DFT results

With ωB97X-D3(BJ), we obtain for the transition state of the gas-phase reaction HfCp2Cl2 + cyclo[CH2SiH2CH2SiH2] → Hf(CH2SiH2CH2SiH2(cyclo[CHCHCHCHCH]))CpCl2 (singlet path; second reactant: a molecular model of a carbosilane ring of two Si; surface modeled: a low-k organosilicate) (remark: another of the model's groups binds in the highest saddle, which may lie too low) a r(Hf–C) for the bond being broken of 2.56 Å, a Mayer bond index of the breaking Hf···C bond of 0.71, a r(Si–C) for the bond being broken of 2.05 Å, a Mayer bond index of the breaking Si···C bond of 0.70, a Hf···C separation in the nascent bond of 2.44 Å and a Hf–C Mayer bond order (forming bond) of 0.54.